DFT results

compound; system; theory; remark; result
gadolinium-doped HfO2 in the polar Pca2_1 phase, Gd on 6.25% of cation sites with compensating V_O on 1.56% of O sites; (001)-oriented film at -1% epitaxial strain, biaxial, one Hf30Gd2O63 special quasirandom structure, uniform switching through the Pbcm phase, oxygen ions passing through the cation planes; PBEsol; "the same calculation in r2SCAN+rVV10 missed its lab check; real films switch at far lower fields"; "theoretical intrinsic coercivity from the steepest slope of the polarization-reversal path, forward 19.5 MV/cm; E_c,int from the path's maximum slope, backward direction 18.9 MV/cm"
a-InZnO (In:Zn = 1:2); "O atom (bonded to 2 In and 2 Zn; 3.34 Å from the defect) at an O vacancy (charge +2; the missing O was bonded to 2 In and 2 Zn; nearest metals Zn at 1.7 Å, In at 2.2 Å, In at 2.3 Å, Zn at 2.9 Å and Zn at 3.2 Å)"; r²SCAN; "such values missed their lab check; a learned potential made the glass"; "C_Q(¹⁷O) 1.73 MHz; quadrupole asymmetry parameter η 0.89"
gas-phase ion-pair formation e⁻ + CoCp(CO)(CNMe) → CoCp(CO)⁺ + CNMe⁻ (as loosely held pieces) + e⁻; CNMe: methyl isocyanide; B2GP-PLYP-D3(BJ)//ωB97X-D3(BJ); "not checked against measurements; the double hybrid and the other functionals disagree; a ground state's spin is unsure"; E_th (thermochemical, 0 K) 10.41 eV
A-La2O3; Bi-for-La substitution, μ_tot(q = +1) = 1 μB, μ_tot(q = 0) = 0 μB; DD-r²SCAN + one-dimensional multiphonon theory with HSE06 coupling; "one charge is never the lowest (negative U); the host also self-traps holes; from an extrapolated curve; such values missed their lab check badly, and real capture can be far faster"; hole-capture cross section of the 0 charge state at 300 K, direct multiphonon process 4e-15 cm²
outward fluorine transport at the WSi2(112) surface (tetragonal phase, Si termination); weakest-bound F_ads of 4 per cell (4.8 atoms nm⁻²), starting 2.15–4.3 Å below the surface and ending in the first 2.15 Å below it, both at minimum-energy sites, coadsorbates staying on the surface; BEEF-vdW + harmonic transition-state theory on rescaled rev-vdW-DF2 geometries and vibrations; "not checked against measurements; metastable, as a structure with a displaced host atom lies lower"; "log₁₀ rate constant (s⁻¹) at 200 °C 2.3; log₁₀ rate constant (s⁻¹) at 300 °C 4.2; log₁₀ rate constant (s⁻¹) at 400 °C 5.5"
CH3N(CH3)CH2CHCH2 adsorbed on Ni/Si-terminated NiSi(010) (axes b < a < c); -; detailed balance with unit sticking on rev-vdW-DF2; this method missed its lab check on binding energies; "log10 of the desorption rate constant in s⁻¹ at 200 °C -9.6; log10 of the desorption rate constant in s⁻¹ at 300 °C -4.4; log10 of the desorption rate constant in s⁻¹ at 400 °C -0.8"
interstitial H in amorphous InGaZnO4 of low density (5.24 g/cm³); 168-atom sample no. 5; r²SCAN + transition-state theory; "a learned potential made the glass; the activation energy is too high, to judge by measurements"; log D_0 (base 10, D_0 in cm²/s) from the Arrhenius relation D = D_0 exp(-E_a/kT), q = +1, 100 to 400 °C -1.8
Sn at the symmetric Σ5 (310)[001] tilt GB in W (bcc); taking the place of tungsten atoms, 1.26 solute atoms per square nanometre; r²SCAN; -; "shortest Sn-W contact 2.72 Å; Bader partial charge on the Sn solute -0.06 e; dilation normal to the GB plane relative to the clean GB 0.05 Å"
amorphous SiOₓ with x = 1.75 (modelled as Si40O70); one NH3 molecule; transition-state theory on PBE0-D3(BJ) on r²SCAN+rVV10 geometries; "not checked against measurements; the glass is a bond-switching model; uncertain by an order of magnitude or more; a real film may be far more permeable; in some cells a lower path may be missing"; "log10 P (P in mol m⁻¹ s⁻¹ Pa⁻¹, dilute gas, 200 °C, median of 5 cells) -21.9; log10 P (P in mol m⁻¹ s⁻¹ Pa⁻¹, dilute gas, 400 °C, median of 5 cells) -20.1; log10 P (P in mol m⁻¹ s⁻¹ Pa⁻¹, dilute gas, 900 °C, median of 5 cells) -18.2"
amorphous Si3N4 with NH2 and NH surface densities of 4.3 and 4.3 nm⁻²; etch step (*N)3Si(OH) + H2O(g) + H2O(g) → (*N)2Si(OH)2 + *NH + H2O(g) (H2O breaking the Si-N back bond, with a second H2O as the proton's relay), at the silicon atom that originally has one 1.65 Å Si-O bond and 1.74, 1.75 and 1.77 Å Si-N bonds, losing the 1.75 Å bond, 1.16 nm² per cell; r²SCAN+rVV10; "its edge-sharing tetrahedra may be unusually reactive; one patch of a glass that a learned potential made; one site of one small amorphous model; the surface is metastable, as it has a lower form"; "length of the new silicon–oxygen bond in the reaction product 1.64 Å; length of the new nitrogen–hydrogen bond in the reaction product 1.02 Å"
diamond(100)(2×1) + 19.8 Cl/nm², adsorbed on the bare symmetric-dimer surface; surface area of 1.01 nm² per cell; HSE06//r²SCAN+rVV10; "a rebuilt layer, which a real surface needn't reach; r2SCAN+rVV10 missed its lab check on level shifts; r2SCAN+rVV10's magnetism here may be an artefact"; ΔV_vac relative to the unmodified surface, referenced to the bulk-like potential in the slab interior 0.27 eV
single B adatom on clean TaC(100); -; r²SCAN+rVV10; -; "shortest distance to an C atom at the most stable adsorption site 1.47 Å; adatom height at the lowest-energy site, relative to the outermost atom of the clean surface 1.26 Å; Bader charge at the most stable site 0.34 e; Hirshfeld spin moment (absolute value) of the adsorbed atom at its global-minimum adsorption site 0.00 μ_B"